Simulation summary

| compound | space group | case | method | remark | result |
|---|---|---|---|---|---|
| ordered Sb2.5PAs2.5Al | R3m | - | LDA | - | energy of formation 0.1 eV/atom |
| TaO2H | P4_2/mmc | pressurized to 4.5 GPa | PBE | - | calculated smallest direct gap 1.637 eV |
| ordered Hf0.5Zr0.5Se2 | - | nanosheet | LDA | - | electron affinity 5.4 eV |
| NaAu3Se2 | P-3m1 | - | revPBE | - | mean electron mass 0.24 m_e |
| LaScB2O6 | R-3 | - | PBE0 | - | calculated band gap 7.5 eV |
| IrPt2NiSi4 | Pm | -3% (100) biaxial strain | PBEsol | - | volume 14 Å³/atom |
| ordered Ba0.5Sr0.5TiO3 | Amm2 | -1.2% (001) biaxial strain | PBEsol | without LO-TO splitting | top optical phonon 754 cm-1 |
| C (carbon) | Fd-3m | biaxially strained by -3% in the (001) plane, cell otherwise fixed | PBEsol | - | mean distance to the nearest neighbour 1.509 Å; shortest distance from C to its first shell of neighbours 1.509 Å; longest distance from C to its first shell of neighbours 1.509 Å |